Computed values

We ran DFT-r2SCAN on a Ta$_6$VFe(100) slab (I4/mmm, No. 139) (11.2 Å film) and found that its surface energy σ is 2.66 J m⁻².

We ran r²SCAN+SOC on L12 TaIr$_3$ and found that its formation energy from the elements is -0.74 eV/atom.

When BaSb$_2$ (I4$_1$/amd, No. 141) is calculated with DFT-PBEsol, the cell parameter a is 6.420 Å, the lattice parameter c is 9.214 Å, the volumetric mass density is 6.661 g/cc, the mean distance to the closest neighbouring atom is 3.397 Å and the average distance between Sb and its 6 nearest neighbours is 3.226 Å.

When a SrAuSbTe$_3$(010) slab (P2$_1$/m, No. 11) (8.8 Å film) is calculated with DFT-HSE06, the surface energy σ is 0.23 J m⁻².

We ran r²SCAN+SOC on a Zr$_3$C$_2$(11$\bar{2}$0) slab (R$\bar{3}$m, No. 166) (5.0 Å film) and found that its density of states within about 0.2 eV of the Fermi energy is 0.707 states/eV per atom.

When a Ta$_4$Ga$_2$N(100) slab (Pbam, No. 55) (3.6 Å film) is calculated with r²SCAN+SOC, the WF is 4.28 eV.

We ran DFT-r2SCAN on the (100) surface of AuCuIn (I4mm) (8.5 Å film) (remark: doubtful) and found that its density of states within about 0.2 eV of the Fermi energy is 0.367 states/eV per atom.

When a Ca$_3$InN$_3$(001) slab (Cmcm, No. 63) (12.5 Å film) is calculated with HISS, the E$_{vac}$ − E$_{VBM}$ is 4.23 eV.

When $\mathrm{Zn_{Ga}}$ in GaNbO$_4$ (C2/m, No. 12) (25% Zn) is calculated with DD-r²SCANH, the calculated largest gap near E$_F$ is 3.213 eV, the calculated E$_{gap}$ (HOMO-LUMO) is 2.828 eV, the net spin magnetisation per cell is 1 μ_B and the largest local magnetic moment (spin contribution) is 0.792 μ_B.

We ran DFT-HSE06 on a neutral Te vacancy in La6BiSb3Te2 (P-1) (36-atom cell) and found that its density of states within about 0.4 eV of the Fermi energy is 0.354 states/eV per atom.

When neutral $\mathrm{H_{i}}$ in TiWMn$_4$ (F$\bar{4}$3m, No. 216) (24-atom cell) is calculated with DFT-PBEsol, the density of states within about 0.4 eV of the Fermi energy is 1.343 states/eV per atom.

When neutral $\mathrm{Ga_{Sc}}$ in ScRuGa (P$\bar{6}$2m, No. 189) (27-atom cell, from the pure elements) is calculated with PET-OMAD-S (machine-learned potential), the formation energy E$_f$ is 1.46 eV.

We ran HSEsol on a Sc$_4$CP$_2$(100) slab (Pbam, No. 55) (12.9 Å film) and found that its calculated band gap E$_g$ is 0.00 eV.

We ran EAM (force field) on an AgCu$_2$Al(100) slab (Pmmn, No. 59) (6.4 Å film) and found that its surface energy σ is 1.23 J m⁻².

We ran DFT-PBEsol on $\mathrm{Au_{Cu}}$ in HfCu$_2$ (P6/mmm, No. 191) (1 in 24) and found that its substitutional energy is -0.56 eV.

When an Ag$_3$SiTe$_4$(100) slab (I$\bar{4}$2m, No. 121) (9.2 Å film) is calculated with DFT-r2SCAN (remark: doubtful: the cells may differ in a second way, such as a distortion that only some of them made, so their differences needn't come from the stated change), the surface energy σ is 0.39 J m⁻².

We ran DFT-PBEsol on the (110) surface of Cu2SiS3 (Cmc21) (16.3 Å film) and found that its surface energy σ is 0.45 J m⁻².

We ran MS1 on Cu substituting for Pd (site 2 of 4) in Sr4Pd5Zn3 (P-6m2) (1 in 15) and found that its density of states within about 0.4 eV of the Fermi energy is 0.405 states/eV per atom.

When I substituting for S in In3Se2S (C2/m) (1 in 6) is calculated with rev-vdW-DF2, the calculated largest gap near E$_F$ is 0.438 eV and the calculated E$_{gap}$ (HOMO-LUMO) is 0.000 eV.

We ran N12-SX on a RbGaP(010) slab (C2/m, No. 12) (5.9 Å film) and found that its calculated minimum direct band gap is 1.024 eV.

When Co$_4$Pt$_3$Pd (P4/mmm, No. 123) is calculated with HSEsol (remark: doubtful: it relaxed to a cell whose proportions differ from the given one's by over 8%), the density of states within about 0.4 eV of the Fermi energy is 0.325 states/eV per atom, the spin polarisation near the Fermi level is -38.62 % and the largest local magnetic moment (spin contribution) is 2.449 μ_B.

When a neutral Xe interstitial in SrPdGe3 (I4mm) (25-atom cell, from the pure elements) is calculated with DFT-PBEsol, the formation energy E$_f$ is 7.10 eV.

We ran PET-OMat-S (machine-learned potential) on CeNiSi$_4$ (Cmcm, No. 63) and found that its formation energy from the elements is -0.45 eV/atom.

When Nb substituting for Ta in TaFeRhZn (F-43m) (1 in 8) is calculated with DFT-PBEsol, the density of states within about 0.4 eV of the Fermi energy is 0.325 states/eV per atom.